Simulation summary

[PBEsol] Ru3Sn7 [Im-3m, no. 229], substitutional In on the Sn site (4-fold site), 3.57% In: calculated energy separation between the highest filled and lowest empty states = 0.000 eV
[r2SCAN] Co2CuNi2 [P-3m1, no. 164]: net magnetic moment μ = 0.97 μB per atom
[PBEsol] Ir3Ge7-type Mo3Sb7: DOS within ~0.4 eV of EF = 0.839 states/eV per atom
[LDA] O2S2SnSr2 [C2/m, no. 12]: calculated widest gap in the density of states around EF = 2.173 eV, calculated energy separation between the highest filled and lowest empty states = 2.173 eV
[PET-OMat-S (machine-learned potential)] Sc3CoIn [P63/mmc] (remark: without LO-TO splitting): maximum zone-center phonon frequency (no LO-TO splitting) = 296 1/cm
[HSE06] Ba2La2NiO12Te2 [R-3, no. 148], neutral Ni self-interstitial, 38-atom cell, from the pure elements (remark: doubtful: it includes the strain energy of another functional's geometry): defect formation energy = 3.20 eV
[r2SCAN] AuBaGaZn2 [I4mm, no. 107], substitutional Eu on the Ba site, 1 in 5: energy of substitution = -0.15 eV
[PBE0@PBE] AlBN2 [R3m, no. 160]: calculated widest gap in the density of states around EF = 5.162 eV, calculated energy separation between the highest filled and lowest empty states = 5.162 eV
[PBEsol] GeInLa2 [Amm2, no. 38] (remark: without LO-TO splitting): maximum zone-center phonon frequency (no LO-TO splitting) = 171 1/cm
[PBEsol+D3(BJ)] ordered Rb2Al2.5In0.5 [Imm2, no. 44] (remark: doubtful: it includes the strain energy of another functional's geometry): alloy formation enthalpy from the I4/mmm parent compounds Rb2In3 and Rb2Al3 = 11.82 meV atom⁻¹
[PBEsol] ordered SrGa1.5Al0.5 [P-6m2, no. 187], neutral Sr monovacancy, 24-atom cell: DOS within ~0.4 eV of EF = 0.567 states/eV per atom
[r2SCAN] Al6CoRh3Ru2 [Fmmm, no. 69], substitutional Fe on the Al site (next to 4 Rh and 4 Ru), 1 in 12: DOS within ~0.4 eV of EF = 0.289 states/eV per atom, spin polarization ratio near the Fermi energy = 8.57 %, total magnetization of the cell = 4.776 μB, largest single-site spin moment (m_max) = 3.301 μB